| crystal | case | method | remark | result |
|---|---|---|---|---|
| silicon-I | Zn at an interstitial site (Zn_i), charge +1, spin 1/2, about Td symmetry, nucleus: Si with 4 Si at 2.36 to 2.42 Å and 1 Zn at 2.76 Å, 2.76 Å from the atom with the most spin, mean of 6 alike | r²SCAN on HSE06 geometries | probably depends on the cell's size | atomic spin population (Voronoi partitioning) 0.015 electrons |
| amorphous InGaZnO4 (cooled at 270 K/ps) | Zn atom (bonded to 4 O; 3.74 Å from the defect) at an O vacancy (charge 0; the missing O was bonded to 1 In and 2 Zn; nearest metals Zn at 1.4 Å, In at 1.7 Å, Zn at 1.8 Å, In at 3.2 Å and Zn at 3.5 Å) | DFT (r2SCAN) | such values missed their lab check; a learned potential made the glass; the structure isn't a minimum in HSE06 | C_Q (e²qQ/h) of ⁶⁷Zn 21.9 MHz; quadrupolar asymmetry parameter η_Q 0.37 |
| gaseous GaHI2 | name: hydridodiiodogallium | PBE0-D3(BJ)//ωB97X-D3(BJ) | - | IP_vert 9.30 eV |
| cuprite (dicopper oxide) | Cl-H pair (Cl_O–H_i), in its lowest form at each charge | HSEsol | not checked against measurements | relaxation volume ΔV_rel of the 0 charge state 8.2 Å3; lowest (most negative or least positive) strain derivative of the formation energy among defect orientations, (001) biaxial tension, q = 0 -24 meV/%; upper bound over defect orientations of the formation energy change per unit tensile biaxial strain in the (001) plane, defect charge 0 -8 meV/%; lowest slope of formation energy vs. tensile strain among defect orientations, uniaxial stress along [110], charge 0 -45 meV/%; dE_f/dε for uniaxial stress ∥ [110] (ε > 0 in tension, q = 0, max. over orientations) 34 meV/% |
| cyclo[CH2CH2CHCHCH2CHCHCH]* → cyclo[CCH2CH2CHCHCH2CHCH]* + H* on Rh(211) | - | harmonic transition-state theory on r²SCAN+rVV10//rev-vdW-DF2 | the same calculation in rev-vdW-DF2 missed its lab check on barriers; the slab's lower magnetic state isn't used | base-10 logarithm of the forward reaction rate constant in s⁻¹ at 200 °C 10.6; base-10 logarithm of the forward reaction rate constant in s⁻¹ at 300 °C 11.0; base-10 logarithm of the forward reaction rate constant in s⁻¹ at 400 °C 11.3; log10(k_rev/s⁻¹) at 300 °C, per site at unit coverages 6.9 |
| gas-phase reaction AlH(CH3)Cl → Al(CH3) + HCl | - | ωB97M-V//PBE0-D3(BJ) | this method missed its lab check | enthalpy of reaction at 298 K 268.6 kJ mol⁻¹ |
| rutile-phase TiO2 containing 1 In and 1 Ta in place of Ti atoms per 8 formula units | lowest arrangement found, stress-free, space group P1 | r²SCAN+rVV10 | not checked against measurements; functionals give different space groups | effective CN of In atoms 6; maximum In displacement from the ideal position 0.01 Å; average Ta bond length 1.979 Å; minimum bond length around Ta 1.953 Å; effective CN of Ta atoms 6; maximum Ta displacement from the ideal position 0.06 Å |
| glassy Ga2O3 | Ga atom (bonded to 5 O at 1.92 to 1.97 Å), defect-free, quenched sample 4 | HSE06 on r²SCAN geometries | such values missed their lab check; a learned potential made the glass | gallium-71 quadrupolar coupling C_Q 16.7 MHz |
| Ge–Si bond cleavage in Ge(SiH3)(OH)2-SiH3 (a cluster model of SiGe) by NH3 in aqueous solution | 3 further explicit waters, etchant at 1 mol/L, direct path with no adduct | PBE0-D3(BJ)/SMD//B3LYP-D4 | this method missed its lab check | ΔG of the reactant complex vs. separated reactants (25 °C) 15.0 kJ mol⁻¹; ΔG of the intermediate vs. separated reactants (bond broken, new group bound to the center, 25 °C) 132.5 kJ mol⁻¹; ΔG of TS2 vs. separated reactants (H transfer, 25 °C) 131.3 kJ mol⁻¹; ΔG_PC relative to isolated reactants (T = 25 °C) 28.9 kJ mol⁻¹ |
| bare ruthenium(0001) | reaction HfCl4 → HfCl3* + Cl* at a full inhibitor layer of butanethiol (bound by BuSH → C4H9S* + ½ H2; 5.7 per nm²), 1.57 nm² cell | r²SCAN+rVV10 | not checked against measurements; the inhibitors move aside, over an unknown barrier | adsorbed-product state energy with respect to the isolated reactants 0.80 eV |
| polar orthorhombic (Pca21) ZrO2 with uncompensated vacancies on 1.56% of the O sites | (001) film at -2% biaxial strain, Zr32O63 cell | DFT-LDA | not checked against measurements | orientationally averaged static dielectric constant, clamped cell 23.3; ε_⊥ (static, normal to the film plane, fixed strain) 25.1; ε_∞ (mean) 5.77; ε_11^S (static, a = long axis) 20.2; clamped static relative permittivity along b 24.6; clamped static relative permittivity along the polar axis c 25.1 |
| N_Mo in Mo(100) (site depth 4.6 Å) | N relaxes off the site | rev-vdW-DF2 | this method missed its lab check on pure metals | substitution energy of N for Mo (N referenced to gas-phase NH3 minus 3/2 H2, Mo to solid Mo) 2.24 eV |
| NH2/NH-terminated amorphous Si3N4 (4.3 NH2/nm², 4.3 NH/nm²) | reaction Mo(CO)6 → MoC6O6(NH2)* (in which the surface's Si-N bond parts, with what it took from the surface in brackets) at a full inhibitor layer of butylamine (bound by BuNH2 → C4H11N*; 1.7 per nm²), 1.16 nm² cell | r²SCAN+rVV10 | one patch of a glass that a learned potential made; the slab has a lower form | d(O–Si) of the reacting pair at the TS 1.85 Å; d(C–N) of the reacting pair at the TS 1.31 Å; d(Si–N) of the reacting pair at the TS 2.13 Å |
| B4 zinc(II) oxide | vacancy on the Zn sublattice (V_Zn), net spin 2 μB at charge 0 and 1 μB at charge -1 | HISS | such values missed their lab check | emission FWHM at 0 K for electron capture in charge state 0 0.48 eV |
| interstitial H near the interface of nitrided SiO2 on the polar faces of 4H-SiC | 1.5 Å into the amorphous SiO2 from interface 1, the Si face, (0001), of 4H-SiC against nitrided SiO2, bonded to 1 C at charge +2, bonded to 1 C at charge -1 | hybrid DFT (HSE06) | one site in one model | total spin magnetization in charge state +1 0.00 μ_B; H–C bond length, the shortest bond of the H atom, in charge state +1 1.094 Å; atomic charge of H in the intrinsic atomic orbital basis, charge state +1 0.19 e |
| OSG (SiCOH) with one methyl group per Si atom (modeled as Si22C22O33H66) | one CH4 molecule, at one cell's lowest site, centred 2.07 Å from the nearest atom of the undisturbed glass, closest contact H to H 2.50 Å | PBE0-D3(BJ) on r²SCAN+rVV10 geometries | not checked against measurements; the glass is a bond-switching model | binding energy of the dissolved species in the host (free gas as zero, negative if bound) -0.25 eV |